Simulation summary

HfTi2Se [Cmcm], (010) surface, 14.6 Å film
functional: r2SCAN+SOC
E_vac − EF: 3.64 eV

4H-silver, (112̄0) surface, 4.3 Å thin film
functional: HSE06 hybrid DFT
E_vac − EF: 4.18 eV
experimental value: Ag (fcc, Fm-3m): work function = 4.3 eV

orthorhombic Pt₂Al [Pnma, #62], (1 0 0) surface, 10.8 Å thin film
functional: r2SCAN+SOC
E_vac − EF: 4.70 eV

orthorhombic PdAu₃In [Cmcm, #63], (0 0 1) surface, 7.9 Å thin film
functional: HSE06 hybrid DFT
E_vac − EF: 4.70 eV

monoclinic Sr₂CuGe₂ [C2/m, #12], (0 0 1) surface, 9.9 Å thin film
functional: DFT (PBEsol)
E_vac − EF: 2.86 eV

monoclinic Fe₃Si₄ [C2/m, #12], (0 1 0) surface, 9.0 Å thin film
functional: r2SCAN+rVV10
E_vac − EF: 4.68 eV

YNiSiN, (100) thin film, roughly 7 angstroms thick, using the ordered phase's crystallographic axes, outermost nickel atoms replaced by copper
functional: DFT (PBEsol)
E_vac − EF: 3.76 eV

TiGa₂, (001) thin film, around 12 angstroms thick, outermost gallium swapped out for germanium
functional: r2SCAN meta-GGA
E_vac − EF: 3.97 eV

monoclinic MnCo₄Pd [P2/m, #10], (1 1 0) surface, 4.4 Å thin film
functional: HSE06 hybrid DFT
E_vac − EF: 4.16 eV

VPd, (001) thin film, around 12 angstroms thick, outermost palladium swapped out for cobalt
functional: DFT (PBEsol)
E_vac − EF: 4.68 eV

rhombohedral PdNi₃ [R3̄m, #166], (112̄0) surface, 6.4 Å thin film
functional: vdW-DF2
E_vac − EF: 5.06 eV

WPt2Ni [I4/mmm], (100) surface, 7.6 Å film
functional: MGGAC
E_vac − EF: 5.43 eV

trigonal TaWN [P3m1, #156], (112̄0) surface, 4.6 Å thin film
functional: vdW-DF
E_vac − EF: 3.46 eV

orthorhombic CaRh₂B₂ [Fddd, #70], (0 1 0) surface, 9.2 Å thin film
functional: r2SCAN meta-GGA
E_vac − EF: 4.22 eV

Sc2S [P63/mmc], (10-10) surface, 5.9 Å film
functional: HSEsol
E_vac − EF: 3.37 eV

monoclinic AuZn₅ [P2₁/m, #11], (0 1 0) surface, 8.0 Å thin film
functional: HSE06 hybrid DFT
E_vac − EF: 3.75 eV

tetragonal ScCo₄Sn₂Ge₄ [I4̄2m, #121], (1 0 0) surface, 9.7 Å thin film
functional: DFT-LDA
E_vac − EF: 4.67 eV

orthorhombic Ag₃GaAl₂ [Pmmn, #59], (0 1 0) surface, 17.5 Å thin film
functional: r2SCAN meta-GGA
E_vac − EF: 4.07 eV

tetragonal ScHfRuCo [P4mm, #99], (1 1 0) surface, 8.9 Å thin film
functional: DFT (PBEsol)
E_vac − EF: 4.26 eV

TiCoGe, (101̄0) thin film, roughly 10 angstroms thick, using the ordered phase's crystallographic axes, outermost cobalt atoms replaced by nickel
functional: vdW-DF-C09
E_vac − EF: 4.73 eV

GdBi [Fm-3m], (001) surface, 12.6 Å film
functional: DFT (PBEsol)
remark: doubtful
E_vac − EF: 3.99 eV

CaScSe₂, (100) thin film, approximately 8 Å thick, {110} in cubic notation
functional: TASK
E_vac − EF: 1.99 eV

orthorhombic HfTi₂AlN [Cmcm, #63], (1 1 0) surface, 8.9 Å thin film
functional: SG4
E_vac − EF: 3.34 eV

monoclinic Cu₇Al₃ [C2/m, #12], (1 1 0) surface, 10.7 Å thin film
functional: DFT (PBEsol)
E_vac − EF: 4.57 eV